First-principles data

1. rutile VO$_2$, (001) slab, 5.6 Å slab: LDA work function 4.91 eV [lab value: VO2 (P21/c): work function 4.81 eV]
2. InScNBi (space group P3m1, #156), (11$\bar{2}$0) slab, 5.3 Å slab: PBE (remark: doubtful: the cells may differ in a second way, such as a distortion that only some of them made, so their differences needn't come from the stated change) work function 3.37 eV